Simulation summary

Q: What does GGA-PBEsol give for K<sub>2</sub>PdS<sub>2</sub> (Pbam)?
A: The ΔE<sub>f</sub> is -0.9 eV/atom.

Task: estimate the HSE result for Ba<sub>4</sub>SO<sub>3</sub> (P-43m) (remark: doubtful: it includes the strain energy of another functional's geometry).
Answer: ΔE<sub>f</sub> -2.4 eV/atom